DFT (r2SCAN) gives Al5 Li1 P4 Te2 (space group Pmc21, orthorhombic) a magnetic moment per atom of 0.00 μB/atom.

DFT (r2SCAN) gives Ir2 La1 Sb2 (space group P4/nmm, tetragonal) a magnetic moment per atom of 0.07 μB/atom.